{"formula": "Co2Ni5", "sg": "C2/c, #15", "xc": "r²SCAN", "shear modulus [GPa]": 90, "Young's modulus [GPa]": 238}
{"formula": "Co2MnSn", "sg": "Fm-3m", "case": "(331) surface", "xc": "r²SCAN", "surface energy per unit area [J/m2]": 1.96}